Task: estimate the PBE+U result for EuCa₉Mg₅As₁₀ (space group Cm).
Answer: lattice constant a 21.75 Å, lattice constant b 4.334 Å, lattice constant c 14.34 Å and β of the conventional cell 110.1 °

Q: What does DFT (PBEsol) give for TaNb₄N₅ (space group R-3m)?
A: The volume is 10 Å³ per atom.

Q: What does GLLB-SC give for rubidium trisulfide (space group Cmc2₁) ((100) biaxial strain, ε∥ = +1%, ε⊥ = 0)?
A: The computed smallest direct gap is 2.953 eV.

Q: What does DFT (PBE) give for ScYN₂ (space group P4/mmm)?
A: The volume is 13 Å³ per atom.